Calculated properties

crystal	symmetry	functional	magnetic moment [μB/atom]
Au2C2La5	Pbam, no. 55	r²SCAN	0.09
H4Ni3O5	P-3m1, no. 164	r2SCAN+U+rVV10	0.00
SrFeRhGe2	I-4m2	r²SCAN	0.00
Cu2MnSe4	Imma, no. 74	r²SCAN	0.40
Cl9Ge3V	Cc, no. 9	r2SCAN+U+rVV10	0.15
F8HgNa2Rb	P-1, no. 2	r²SCAN	0.00
Ca2N2Ni	I4/mmm, no. 139	r²SCAN	0.00
SrAg3Ni4O12	Im-3	r2SCAN+U	0.15